First-principles data

We ran DFT (PBEsol) on randomly placed Zr atoms on Ru sites in Ru (P63/mmc) (3.1 per 100 lattice sites) and found that its typical Zr–Zr NN distance is 3.70 Å, its typical shortest Zr–Ru distance for each Zr atom is 2.68 Å and its typical Ru–Ru NN distance is 2.60 Å.